First-principles data

formula, case, functional, spin polarization near the Fermi level [%]
(10-10)-oriented NiAs-type VP surface, d_slab = 10.9 Å, DFT (PBE), 7.30